[LAK on r2SCAN geometries] InGaZnO4 (R3m) with Sn on 11.1% of the Ga sites (1.4×10²¹ cm⁻³), crystal with Ga and Zn in separate layers, periodic array of neutral dopants, at the undoped r2SCAN lattice, no spin-orbit coupling (remark: not checked against measurements): electron–dopant coupling strength (RMS matrix element × cell volume, Δk = 0.73 Å⁻¹, 1.51 eV from the CB edge) = 110 eV Å³
[r2SCAN on HSE06 geometries] zinc-blende GaP [F-43m], gallium–phosphorus divacancy, charge +1, spin 1/2, about Cs symmetry, nucleus: P with 3 Ga at 2.35 Å, with the most spin (remark: the isotropic part lacks core polarization): isotropic hfcc a(³¹P) = 506 MHz, axial hyperfine parameter b of phosphorus-31 (with A∥ = a + 2b) = 181 MHz